Calculated properties

Compound	Symmetry	Theory	Remark	BeO2–BeSe2 mixing energy (Pa-3 endmembers as reference) [meV per atom]
Be1 O1 Se1	No. 198	DFT-LDA	doubtful: it includes the strain energy of another functional's geometry	170.5
Be4 O7 Se1	No. 146	GGA-PBEsol	doubtful: the cell and its end members may not have kept one structure	115.5